Formula, Space group, System, Method, Remark, Result
Σ43 (335)[1-10] symmetric tilt grain boundary in diamond-cubic Si, -, -, DFT (r2SCAN), "from thin grains and few k-points, so it can be tenths of an eV off; may depend on the cell's size", highest occupied state energy referenced to the bulk valence-band maximum -0.13 eV; lowest unoccupied state relative to the bulk CB minimum 0.10 eV
"m-HfO₂ (1̄01) slab in vacuum (P21/c, 10 cation layers)", -, bare, LDA on r2SCAN+rVV10 geometries, not checked against measurements, γ_surf (mean of both faces) 1.71 J m-2; ΔE vs. bulk monoclinic (P21/c) 370.9 meV per cation; absolute electrostatic potential energy difference between the vacuum regions on either side of the slab 0.01 eV
Ru(0001)-(1×1)-H with H in fcc sites, -, "bis(ethylcyclopentadienyl)ruthenium adsorbed, 1.01 nm² cell", transition-state theory on optB88-vdW//r2SCAN+rVV10, not checked against measurements; another reaction may be faster, "Arrhenius activation energy E_a,des for desorption of the intact molecule, T = 250 °C 1.00 eV; lg(k_des/s⁻¹), molecular desorption, T = 150 °C 4.9; lg(k_des/s⁻¹), molecular desorption, T = 250 °C 7.2; lg(k_des/s⁻¹), molecular desorption, T = 350 °C 8.8; lg(k_des/s⁻¹), molecular desorption, T = 450 °C 9.9"
Ge-doped monoclinic ZrO₂ (P21/c) with 6.25% of cation sites substituted, -, "clamped to the polar phase's (001) plane at +1% biaxial strain, in its own lowest orientation, one quasi-random Zr30Ge2O64 cell", r2SCAN+rVV10, -, effective coordination number (ECN) of Ge 5.6; average bond length of Ge 1.919 angstrom; effective coordination number (ECN) of Zr 6.5; average bond length of Zr 2.128 angstrom; effective coordination number (ECN) of O 3.3; average bond length of O 2.112 angstrom
Pca2₁ Hf₀.₂₅Zr₀.₇₅O₂ with an uncompensated oxygen-vacancy concentration of 1.56% of the O sublattice, -, "stress-free, one quasi-random Zr24Hf8O63 cell", DFT (r2SCAN), not checked against measurements, B_H 206 GPa; shear modulus (Voigt–Reuss–Hill average) 108 GPa
wurtzite GaN, "P6₃mc, #186", "nitrogen-on-gallium antisite (NGa), charge -1, spin 1/2, about Cs symmetry, nucleus: Ga with 4 N at 1.86 to 1.97 Å, 3.45 Å from the atom with the most spin", hybrid DFT (HSE06), the isotropic part lacks core polarization, A_iso(⁶⁹Ga) -8.93 MHz; anisotropic part (A∥ − a_iso)/2 of the ⁶⁹Ga hyperfine interaction 0.42 MHz
"Ta-doped ZnO (P63mc, 2.08% of Zn sites substituted, 8.8×10²⁰ cm⁻³)", -, "periodic array of neutral dopants, at the undoped r2SCAN lattice, site symmetry 3m, no spin-orbit coupling", LAK on r2SCAN geometries, not checked against measurements, theoretical centre of gravity of the impurity band in the band gap above the top of the valence band 1.30 eV; theoretical lower edge of the in-gap impurity band relative to the VBM 0.95 eV; theoretical in-gap impurity band maximum above the valence band edge 1.39 eV; in-gap impurity band filling 100 %; in-gap IB weight on Ta 3 %; total projected weight of the in-gap impurity states on Ta's neighbors 2 %
the product complex of the gas-phase ligand exchange AlH(CH3)2 + Zn(C2H5)2 → AlH(C2H5)(CH3) + Zn(C2H5)(CH3), -, singlet, ωB97X-D3(BJ), -, Zn-C internuclear distance for the bond formed in going from reactants to products 2.25 angstrom; Mayer bond order (MBO) of the Zn–C bond created during the reaction 0.41
gaseous [Ti(OEt)4]2, -, -, PBE0-D3(BJ), -, "total dipole moment 0.12 D; HOMO eigenvalue -7.43 eV; theoretical HOMO–LUMO gap 6.46 eV; zero-point vibrational energy 1485.6 kJ mol⁻¹; absolute entropy at 298 K (standard state) 952 J/(mol K); strongest infrared absorption peak, harmonic wavenumber 1149 cm-1"
gas-phase ligand-exchange reaction NbF₅ + AlI₃ → NbF₄I + AlFI₂, -, -, ωB97X-D3(BJ), -, R_Nb–F (reacting bond in reactant 1) 1.87 angstrom; Nb–F Mayer bond order in the first reactant (reacting bond) 0.93; Hirshfeld stockholder charge of the first reactant's niobium atom 1.16 e; length of the reacting Al–I bond in the second reactant 2.43 angstrom; Mayer bond order in reactant 2 of the Al–I bond involved in the reaction 1.29; Hirshfeld atomic charge q(Al) in the second reactant 0.35 e
the aqueous cleavage of the Ge-Ge bond of Ge(GeH3)(OH)2-GeH3 (a cluster model of germanium) by two HF, -, "3 further explicit waters, etchant at 1 mol/L, its parts already together, an alternative to the lowest path found, direct path with no adduct", ωB97M-V/C-PCM//B3LYP-D4, this method missed its lab check; ωB97M-V's barriers for Ge and SiGe are far above those from measured etch rates, "effective activation Gibbs energy at 25 °C (maximum rise above the lowest preceding minimum, reactants included) 152.9 kJ mol⁻¹"
the transition state of the gas-phase oxidative addition Ni(CO)3 + H2 → NiH2(CO)3, -, "singlet path, step 2 of 2", ωB97X-D3(BJ), -, magnitude of ν_imag 591 cm-1; r(C–H) for the extra bond linking the two reactants 2.01 angstrom; C-H Mayer bond order (extra bond between the reactants) 0.12; Hirshfeld charge of the first reactant fragment 0.12 e
clean GaN(112̄0) surface, -, "reaction Si (adatom) + Ga (top layer) → Si (top layer) + Ga (adatom) (an adatom's exchange into the top layer), 1.14 nm² cell", RPBE//r2SCAN+rVV10, not checked against measurements; its electronic state is in doubt, "activation energy E_a 0.86 eV; E_a,rev 2.93 eV"
Mg at the coincidence interface of Cu(111) with N-terminated WC-type TaN(0001), -, "substituting on the most compressed Cu site, one solute atom per 0.66 nm², matched at 4:3 surface cells, rotated by 30°, TaN strained by -0.6% and -0.6%", DFT (r2SCAN), "not checked against measurements; an idealized interface, with no sites tried inside the TaN", "dopant or impurity segregation energy, bulk Cu substitutional site as zero (negative if trapped) -0.15 eV"
gas-phase dissociative electron attachment e⁻ + PhNHMe → C7H8N⁻ (SMILES C[N]c1ccccc1) + H, -, parent molecule: N-methylaniline, ωB97M-V//ωB97X-D3(BJ), not checked against measurements, thermochemical threshold at 0 K 2.25 eV
interstitial hydrogen in amorphous indium gallium oxide (In:Ga = 1:1), -, 180-atom sample no. 3, HSE06 (relaxed in HSE06) + transition-state theory with r2SCAN prefactors, "a learned potential made the glass; the activation energy is too high, to judge by measurements", "common logarithm of the defect's diffusion coefficient in cm² s⁻¹, charge state +1, 100 °C -19.9; common logarithm of the defect's diffusion coefficient in cm² s⁻¹, charge state +1, 200 °C -15.8; common logarithm of the defect's diffusion coefficient in cm² s⁻¹, charge state +1, 300 °C -13.2; common logarithm of the defect's diffusion coefficient in cm² s⁻¹, charge state +1, 400 °C -11.3"
gas-phase DEA pathway of SiCl(OH)₂ with SiCl(OH)⁻ as the ionic fragment and OH as the neutral fragment, -, -, r2SCAN-D4//ωB97X-D3(BJ), not checked against measurements, thermochemical threshold at 0 K 3.05 eV
gas-phase reaction TiCp2Cl2 + H2O → TiCpCl2(OH) + CpH, -, -, r2SCAN-D4//PBE0-D3(BJ), not checked against measurements; the barrier from the reactants' complex may be much higher, "ΔH^‡ at 298 K for one step, referenced to isolated reactants 68.4 kJ mol⁻¹"
Cu2O(100) with 5.6 bridging OH per nm² (a model of copper's native oxide), -, "MoOF4 adsorbed, 1.43 nm² cell", r2SCAN+rVV10, an electron probably moves on adsorption, "shortest molybdenum–oxygen distance, from the molecule to the surface 2.48 angstrom; shortest fluorine–hydrogen distance, from the molecule to the surface 1.83 angstrom; percentage elongation of the most stretched Mo-F bond of the adsorbate 6 %; net QTAIM (Bader) charge of the adsorbed species -0.77 e"
"methylated amorphous SiO2 (a model of SiOCH), with 2.8 Si-CH3 and 1.4 OH per nm²", -, "H2 adsorbed on a full inhibitor layer of butylphosphonic acid (bound by BuPO3H2 + OH* → PC4H10O3* + H2O; 0.7 per nm²), 1.45 nm² cell, gas at 10 Pa", transition-state theory on r2SCAN+rVV10, this method missed its lab check on layers' densities and losses; one patch of a glass that a learned potential made; the slab may have a lower form, "log₁₀ of the equilibrium fractional surface coverage of the undissociated molecule at 250 °C, reactions excluded -8.1"
gaseous SnMe(OMe)3⁺, -, "doublet, cation of: trimethoxo(methyl)tin", ωB97X-D3(BJ), -, minimum Hirshfeld α − β electron population of a single OMe ligand 0.01; maximum Hirshfeld spin population on a single methoxide ligand 0.97
Ta₃Si, "P4₂/n, #86", -, r2SCAN+rVV10//rev-vdW-DF2, not checked against measurements, harmonic formation free energy at 200 °C -0.468 eV/atom; harmonic formation free energy at 300 °C -0.463 eV/atom; harmonic formation free energy at 400 °C -0.459 eV/atom
gaseous GaBr2⁻, -, "singlet, anion of: gallium dibromide", ωB97X-D3(BJ), -, harmonic frequency 1 of 3 (lowest to highest) 74 cm-1; harmonic frequency 2 of 3 (lowest to highest) 188 cm-1; harmonic frequency 3 of 3 (lowest to highest) 210 cm-1
one Pt atom on defect-free freestanding single-layer 1T-PtSe₂, -, -, HSE06+rVV10 on r2SCAN+rVV10 geometries, the same calculation in r2SCAN+rVV10 missed its lab check, transition-state energy for penetration relative to the free atom -1.50 eV
beta-Si3N4, P63/m, "interstitial H next to interstitial O, charge 0, spin 1/2, about C1 symmetry, nucleus: N with 3 Si at 1.74 Å, 2.53 Å from the atom with the most spin", r2SCAN on HSE06 geometries, this charge is never the stable one, C_Q(¹⁴N) -2.30 MHz; spin-up minus spin-down electron count in the atom's Voronoi cell 0.061 electrons
adsorbed MoOCl on silicon-terminated MoSi₂(101̄1) (hexagonal polymorph), -, -, rev-vdW-DF2, this method missed its lab check on binding energies, "ΔG of adsorption at 200 °C and a pressure of 10 Pa, harmonic adsorbate model -3.92 eV; ΔG of adsorption at 300 °C and a pressure of 10 Pa, harmonic adsorbate model -3.62 eV; ΔG of adsorption at 400 °C and a pressure of 10 Pa, harmonic adsorbate model -3.31 eV"
a free-standing (111) film of 10 cation layers cut from polar orthorhombic (Pca21) ZrO2, -, "polar axis c, with 1 × (OH⁻ added on the positive face and H⁺ added on the negative face) per 46 Å² cell", r2SCAN+rVV10, not checked against measurements, ⟨d(M–OH)⟩ for μ_2-OH on the P− face 2.22 angstrom; mean atoms-in-molecules (AIM) charge of OH shared by 2 cations on the negatively poled face -0.71 e
MoP, "P6̄m2, #187", "unsupported (0001) film with a thickness of 1.75 nm, made, 11 atomic layers, both faces Mo-terminated, with 5.5 F atoms/nm² adsorbed in an ordered layer on the top face, 300 K, current along [1-100]", PBEsol on rescaled r2SCAN geometries, not checked against measurements, "ballistic conductance divided by width (G_b/W) 13.9 G₀/nm; ballistic Landauer conductance per cross-sectional area G/A 0.618 ×10¹⁵ S/m²; Sharvin conductance per unit area relative to the bulk value 0.997; relative conductivity σ/σ_bulk (constant-τ approximation, same τ for both) 0.594; G_bal/G_bal,clean along the same crystal direction 0.977"
polycrystalline fcc Au conductor line with an insulating liner 2 nm thick, -, "trench twice as deep as wide, 295 K, diffuse walls, grains as long as the conductor is wide", LAK + a Boltzmann-Landauer line model, not checked against measurements; some of the line model's inputs missed their lab checks; the functionals differ widely on the bulk resistivity; the grain boundaries' resistance may not be converged; the grain boundaries' resistance may depend on the cell, line resistance per unit length at 10 nm trench width 1650 Ω/μm; line resistance per unit length at 15 nm trench width 394 Ω/μm; line resistance per unit length at 20 nm trench width 162 Ω/μm; line resistance per unit length at 50 nm trench width 14.3 Ω/μm
H-covered Ge(001)-2×1, -, "reaction SiCl2(g) + H* → SiHCl2* (insertion in a surface bond) at a surface Ge atom, 2.56 nm² cell", transition-state theory on RPBE//r2SCAN+rVV10, not checked against measurements, log10 of the gas-surface reaction rate in s⁻¹ per free site at a reactant gas pressure of 1 Torr and 300 °C -4.8; log10 of the gas-surface reaction rate in s⁻¹ per free site at a reactant gas pressure of 1 Torr and 400 °C -3.9; log10 of the gas-surface reaction rate in s⁻¹ per free site at a reactant gas pressure of 1 Torr and 500 °C -3.1
N₂H₄* → NH₂NH* + H* on Ni(111), -, -, RPBE//rev-vdW-DF2, -, "intrinsic activation energy of the surface step, from the adsorbed reactant 0.99 eV; apparent activation barrier, referenced to the gas-phase reactant 0.60 eV"
"Cl-covered Si(001)-(2×1) with rebonded SB step edges, apart from the reacting sites", -, "reaction H* + H* → H2(g) (recombinative desorption) at two neighbouring rebonded atoms at a step's foot (Ge-H and Ge-H), 4.73 nm² cell", r2SCAN+rVV10, "this method missed its lab check on barriers; a state with two lone dangling bonds may have a lower, spin-polarized form", "activation energy E_a 1.67 eV; reverse reaction barrier relative to the adsorbed product state 0.02 eV; energetic span of the reaction path, desorption included (largest rise from any state to a later one) 1.70 eV"